Computed values

When an N atom (in NH; bonded to H, and to O of the surface; donating an H bond to O) of reacted atomic N (turned into NH (with H from the slab, on O)) on hydroxylated α-Al2O3(0001), with 15.3 bridging OH per nm² (coverage 0.73 per nm²) is calculated with r2SCAN+rVV10 (remark: other products may be lower), the N–H bond length is 1.03 Å, the N–O bond length to the surface is 1.35 Å, the donated H-bond length (H···O) is 2.19 Å and the vertical position with respect to the top non-H surface atom prior to adsorption is 1.3 Å.